{"formula": "corundum-type Co2O3", "xc": "HSE06 hybrid DFT", "ΔEf [eV per atom]": -1.3}
{"formula": "rhombohedral TiScCN", "sg": "#160", "xc": "r2SCAN meta-GGA", "ΔEf [eV per atom]": -1.4}
{"formula": "orthorhombic NiMg4O5", "sg": "#40", "xc": "r²SCAN+U", "ΔEf [eV per atom]": -2.6}
{"formula": "trigonal GeSi4H2", "sg": "#164", "xc": "r²SCAN+D4", "ΔEf [eV per atom]": 0.0}
{"formula": "triclinic GdNaGe38Te8Se32", "sg": "#1", "xc": "r2SCAN meta-GGA", "ΔEf [eV per atom]": -0.2}
{"formula": "triclinic Bi2GeWO8", "sg": "#2", "xc": "r2SCAN meta-GGA", "ΔEf [eV per atom]": -1.8}
{"formula": "monoclinic RuP2O6", "sg": "#15", "xc": "r2SCAN meta-GGA", "ΔEf [eV per atom]": -1.8}
{"formula": "triclinic AuCu5Ge5BO18", "sg": "#1", "xc": "r²SCAN+U", "ΔEf [eV per atom]": -1.4}
{"formula": "rhombohedral CdSrO2", "sg": "#166", "xc": "HSE06 hybrid DFT", "ΔEf [eV per atom]": -1.9}
{"formula": "orthorhombic PbS", "sg": "#63", "xc": "optB86b-vdW", "ΔEf [eV per atom]": -0.6, "observed": "PbS (Fm-3m): formation enthalpy -100.4 kJ/mol, or -0.5203 eV/atom (298 K)"}
{"formula": "tetragonal LaB6H", "sg": "#123", "xc": "r2SCAN meta-GGA", "ΔEf [eV per atom]": -0.4}
{"formula": "monoclinic Hf7HgSr16O32", "sg": "#10", "xc": "r2SCAN meta-GGA", "ΔEf [eV per atom]": -3.2}
{"formula": "rock-salt CaTe", "xc": "r2SCAN meta-GGA", "ΔEf [eV per atom]": -1.9, "observed": "formation enthalpy -65 kcal/mol, or -1.41 eV/atom (NaCl type, 298 K)"}
{"formula": "cubic Nb", "sg": "#223", "xc": "r2SCAN meta-GGA", "ΔEf [eV per atom]": 0.1}
{"formula": "triclinic Rh16B16SO47", "sg": "#1", "xc": "B3LYP", "ΔEf [eV per atom]": -1.8}
{"formula": "SrCaN", "sg": "C2/m", "xc": "vdW-DF-cx", "ΔEf [eV per atom]": -0.8}
{"formula": "triclinic IrSc4BiSb4I30", "sg": "#1", "xc": "r²SCAN+rVV10", "ΔEf [eV per atom]": -0.8}
{"formula": "monoclinic Sn19Mn18Sc3", "sg": "#8", "xc": "r2SCAN meta-GGA", "ΔEf [eV per atom]": -0.1}
{"formula": "monoclinic Zr4Sc5N10", "sg": "#12", "xc": "r²SCAN+rVV10", "ΔEf [eV per atom]": -2.1}
{"formula": "tetragonal Sc2C3", "sg": "#139", "xc": "r2SCAN meta-GGA", "ΔEf [eV per atom]": -0.5}
{"formula": "K2Na2GaVN4", "sg": "P21/c", "xc": "r2SCAN meta-GGA", "ΔEf [eV per atom]": -0.5}
{"formula": "CsTlTi2O5", "sg": "P21/c", "xc": "r2SCAN meta-GGA", "ΔEf [eV per atom]": -2.7}
{"formula": "rhombohedral Cu6Ge", "sg": "#166", "xc": "r2SCAN meta-GGA", "ΔEf [eV per atom]": 0.0}
{"formula": "WMoO6", "sg": "P21/c", "xc": "r²SCAN+U", "ΔEf [eV per atom]": -2.0}